{"formula": "CdZrCu4", "sg": "F-43m", "xc": "DFT (r2SCAN)", "volume per atom [Å3/atom]": 14}
{"formula": "emplectite BiCuS2", "case": "-0.8% [001] uniaxial strain", "xc": "DFT (PBEsol)", "energy difference ΔE with respect to the unstrained lattice [meV/atom]": 0.246, "uniaxial stress (+ tensile, − compressive) [GPa]": -0.461}
{"formula": "MgZnSSe", "sg": "Pmm2", "case": "-1% biaxial strain in the (001) plane", "xc": "DFT (r2SCAN)", "maximum distance from Zn to its first-shell neighbors [Å]": 2.446, "strain perpendicular to the (001) plane [%]": 1.216}
{"formula": "Al2PAs", "sg": "P3m1", "case": "at 1 GPa", "xc": "hybrid DFT (HSE06)", "calculated energy band gap [eV]": 2.4}
{"formula": "HgCdTe2", "sg": "R3m", "xc": "Stillinger-Weber (force field)", "remark": "without LO-TO splitting", "maximum zone-center phonon frequency (no LO-TO splitting) [1/cm]": 201}
{"formula": "elpasolite CuKCs2F6", "case": "(111)-plane biaxial strain: -2.4%, cell clamped out of plane", "xc": "AK13", "magnetization M [Bohr magnetons per atom]": 0.2}
{"formula": "ScMo2B4", "sg": "Immm", "xc": "DFT (r2SCAN)", "volume per atom [Å3/atom]": 10}
{"formula": "AgHS", "sg": "Aem2", "xc": "rVV10", "formation energy [eV atom⁻¹]": -0.2}